DFT (r2SCAN) gives Ca3Sn2N2 in P21/m a plasma energy ħω_p of 3.10 eV, a √⟨v_F²⟩ of 6.93 ×10⁵ m/s, an electrical resistivity times electron MFP of 38.2 ×10⁻¹⁶ Ω m², a lowest plasma frequency ωp of 0.43 eV, an ωp,max of 5.29 eV and an electrical resistivity times electron mean free path (ρ·λ) for transport along the best axis of 13.2 ×10⁻¹⁶ Ω m².

DFT (r2SCAN) gives Sc6SbAs2Se3 in C2/m a N(EF) of 0.41 per eV per atom.